SrYIr4 in F-43m, cubic, barium at the strontium position, site fraction 1/4; SevenNet-l3i5 (machine-learned potential); energy of substitution 1.00 eV